Simulation summary

1. tetragonal MnNi$_{2}$ in I4$_{1}$/amd: GGA-PBEsol N(E) within ~0.4 eV of E$_{F}$ 0.988 states/eV per atom, near-E$_{F}$ spin polarization 30.42 %, Hill shear modulus 94.76 GPa, VRH Young's modulus 244.2 GPa, second-order elastic constant C$_{11}$ 265.5 GPa, second-order elastic constant C$_{12}$ 168.6 GPa
2. tetragonal HfZrNb$_{2}$Sn$_{2}$ in I4mm, neutral Hf vacancy, supercell size: 30 atoms: N12 N(E) within ~0.4 eV of E$_{F}$ 0.729 states/eV per atom
3. CrB-type ScSi: rev-vdW-DF2 N(E) within ~0.4 eV of E$_{F}$ 0.543 states/eV per atom
4. orthorhombic Ta$_{3}$MoAsP$_{3}$ in Amm2, neutral Ta vacancy (next to 2 As and 4 P), supercell size: 24 atoms: MGGAC N(E) within ~0.4 eV of E$_{F}$ 0.385 states/eV per atom
5. hexagonal Sn$_{2}$GeSi in P6$_{3}$mc: BLYP N(E) within ~0.4 eV of E$_{F}$ 0.214 states/eV per atom
6. Ni5InP in P4/mmm, neutral In vacancy, 28-atom cell: HSE N(E) within ~0.4 eV of E$_{F}$ 0.425 states/eV per atom
7. trigonal TiCoSi in P31m, Lu substituting for Ti, 1 of 9 replaced: HISS N(E) within ~0.4 eV of E$_{F}$ 0.296 states/eV per atom
8. MnFe2Ni in P4mm, Cu substituting for Ni, 1 in 9: r²SCAN N(E) within ~0.4 eV of E$_{F}$ 0.790 states/eV per atom, near-E$_{F}$ spin polarization -15.74 %, largest single-site spin moment (m$_{max}$) 3.131 Bohr magnetons
9. orthorhombic Ni$_{2}$MoGe$_{3}$ in Pmc2$_{1}$, Al substituting for Ge (next to 4 Mo and 2 Ni), 1 of 12 replaced: r²SCAN N(E) within ~0.4 eV of E$_{F}$ 0.311 states/eV per atom
10. rhombohedral ZrCo$_{3}$B$_{2}$ in R$\bar{3}$m, Y substituting for Zr (site 1 of 2), 1 of 6 replaced: HSE N(E) within ~0.4 eV of E$_{F}$ 0.328 states/eV per atom
11. orthorhombic Sr$_{2}$MgAu$_{3}$Al$_{4}$ in C222, Si substituting for Al (site 1 of 3), 1 of 12 replaced: GGA-PBEsol N(E) within ~0.4 eV of E$_{F}$ 0.474 states/eV per atom
12. trigonal ZrSnPt$_{3}$Se$_{10}$ in P3m1, As substituting for Se (site 7 of 10), 1 of 30 replaced: rVV10 N(E) within ~0.4 eV of E$_{F}$ 0.237 states/eV per atom
13. hexagonal Ta$_{3}$CN$_{2}$ in P$\bar{6}$m2: HSE N(E) within ~0.4 eV of E$_{F}$ 0.290 states/eV per atom
14. monoclinic Fe$_{4}$Ir$_{3}$Ni in C2/m, Co substituting for Fe, 1 of 16 replaced: GGA-PBEsol (remark: not the ground state) N(E) within ~0.4 eV of E$_{F}$ 1.269 states/eV per atom, near-E$_{F}$ spin polarization 9.47 %, net spin magnetization integrated over the cell 35.37 Bohr magnetons, largest single-site spin moment (m$_{max}$) 2.231 Bohr magnetons
15. tetragonal Ni$_{4}$RhAl$_{5}$ in P4/mmm: BEEF-vdW N(E) within ~0.4 eV of E$_{F}$ 0.412 states/eV per atom
16. orthorhombic Sr$_{2}$Cu$_{3}$O$_{5}$ in Cmmm: DFT-LDA N(E) within ~0.4 eV of E$_{F}$ 0.306 states/eV per atom
17. cubic Pt$_{7}$Ag in Fm$\bar{3}$m, neutral Pt vacancy (next to 12 Pt), supercell size: 32 atoms: GGA-PBEsol N(E) within ~0.4 eV of E$_{F}$ 1.138 states/eV per atom
18. MgPt4PdSb in P4/mmm: MVS N(E) within ~0.4 eV of E$_{F}$ 0.347 states/eV per atom
19. cubic Pt$_{7}$Cu in Fm$\bar{3}$m, Hf substituting for Pt (next to 12 Pt), 1 of 28 replaced: GGA-PBEsol N(E) within ~0.4 eV of E$_{F}$ 1.049 states/eV per atom
20. tetragonal TiVO$_{4}$ in I4$_{1}$md: DFT-LDA N(E) within ~0.4 eV of E$_{F}$ 0.348 states/eV per atom, near-E$_{F}$ spin polarization 73.46 %, largest single-site spin moment (m$_{max}$) 0.904 Bohr magnetons
21. orthorhombic TaPd$_{2}$ in Immm, Ni substituting for Pd, 1 of 18 replaced: r²SCAN N(E) within ~0.4 eV of E$_{F}$ 0.563 states/eV per atom
22. hexagonal Ba$_{5}$Al$_{5}$P in P$\bar{6}$m2, Y substituting for Ba (9-fold site), 1 of 15 replaced: HSE N(E) within ~0.4 eV of E$_{F}$ 0.308 states/eV per atom
23. tetragonal Ir$_{4}$Cu in I4/m: r²SCAN N(E) within ~0.4 eV of E$_{F}$ 0.886 states/eV per atom
24. tetragonal Ti$_{4}$CrGa$_{3}$ in I4/mmm, Ta substituting for Ti, 1 of 16 replaced: DFT-LDA N(E) within ~0.4 eV of E$_{F}$ 0.746 states/eV per atom
25. tetragonal Ti$_{2}$Ag in I4/mmm, Sb substituting for Ti, 1 of 18 replaced: r²SCAN N(E) within ~0.4 eV of E$_{F}$ 0.769 states/eV per atom
26. orthorhombic FeCo$_{2}$Ge$_{2}$ in Pmma: HSE N(E) within ~0.4 eV of E$_{F}$ 0.253 states/eV per atom, near-E$_{F}$ spin polarization -0.17 %, largest single-site spin moment (m$_{max}$) 3.145 Bohr magnetons
27. tetragonal MoIr$_{2}$Al in P4/mmm: GGA-PBEsol N(E) within ~0.4 eV of E$_{F}$ 0.384 states/eV per atom
28. Mo3VSe8 in Imm2, neutral Se vacancy (site 4 of 4), 24-atom cell: r²SCAN+rVV10 N(E) within ~0.4 eV of E$_{F}$ 0.229 states/eV per atom, near-E$_{F}$ spin polarization -9.17 %, net spin magnetization integrated over the cell 1.792 Bohr magnetons, largest single-site spin moment (m$_{max}$) 1.235 Bohr magnetons
29. rhombohedral ScHfN$_{2}$ in R$\bar{3}$m: GGA-PBEsol N(E) within ~0.4 eV of E$_{F}$ 0.210 states/eV per atom
30. trigonal HfSnS$_{2}$Te$_{2}$ in P3m1, neutral Te on the S site (site 1 of 4), supercell size: 36 atoms: OFR2 N(E) within ~0.4 eV of E$_{F}$ 0.331 states/eV per atom
31. La2Pd4BiSb3 in P-4m2, neutral Pd-on-Sb antisite (5-fold site), 30-atom cell: GGA-PBEsol N(E) within ~0.4 eV of E$_{F}$ 0.493 states/eV per atom
32. orthorhombic Ba$_{2}$Au$_{4}$AgZn$_{3}$ in C222: HSE N(E) within ~0.4 eV of E$_{F}$ 0.351 states/eV per atom